Ti2BiNaO6 (#146), +1.2% (0001) biaxial strain by DFT-PBEsol => computed band gap Eg 2.69 eV; vs observed: unstrained Na0.5Bi0.5TiO3 (alloy, R3c): optical gap = 3.03 eV (ceramic, direct-gap Tauc extrapolation, UV-visible Tauc plot)
AuS (#225) by DFT (LDA) => bulk modulus 143 GPa
Al2CuNiRu2 (#99), ε_[100] = +0.5%, uniaxial by MACE-MPA-0 (machine-learned potential) => atomic volume 12.9 A^3/atom
C3F6 (#2) by HSE06+D3(BJ) => computed direct gap Eg,dir 6.814 eV
Cu4Ca3Sr (#156) by DFT-r2SCAN => single-crystal elastic constant C33 37.46 GPa, single-crystal elastic constant C44 8.51 GPa, Poisson's ratio (Voigt–Reuss–Hill average) 0.306, longitudinal sound velocity vl (polycrystalline) 3.703 km/s, transverse sound velocity vt of the polycrystalline aggregate 1.957 km/s, Debye temperature from elastic wave velocities 215.6 K
In3TeS2 (#164), lattice fixed to that of Bi3TeS2 by rev-vdW-DF2 => computed band gap Eg 0.00 eV
α-O (#12), at 4.5 GPa by mBJ => magnetic moment per atom 1.00 μB/atom
RhFeLa2Ge4 (#38), (010) in-plane biaxial strain of +1.5%, no out-of-plane cell relaxation by DFT-r2SCAN (remark: doubtful: the average over energy may be far from the value at the Fermi level itself, and can even change the other way) => mean density of states in a window of roughly ±0.2 eV centred on EF 0.418 states/eV per atom
HfFeNi6 (P4/mmm), +2% uniaxial strain along [001], other dimensions held by AM05 => mean density of states in a window of roughly ±0.2 eV centred on EF 0.577 states/eV per atom, spin polarization around the Fermi energy -32.50 %, maximum local spin moment 3.004 μB
ZrPt2Se6 (C2/m), -1.2% biaxial strain in the (001) plane by DFT-r2SCAN => computed direct gap Eg,dir 0.870 eV
AgSr2LiO4 (#123) by SevenNet-l3i5 (machine-learned potential) => wavenumber of the lowest-lying optical phonon at the Brillouin zone centre (negative if imaginary) 86.48 cm^-1
Mn2Hf2CSi2 (I4/mmm), spins ferromagnetic by DFT-r2SCAN => magnetic moment per atom 0.39 μB/atom